Computed values

optB88-vdW predicts that the neutral Ta vacancy in CaTaGe in P4/nmm (24-atom cell, from the pure elements) (remark: doubtful: it includes the strain energy of another functional's geometry) has a ΔE$_f$ of 2.41 eV.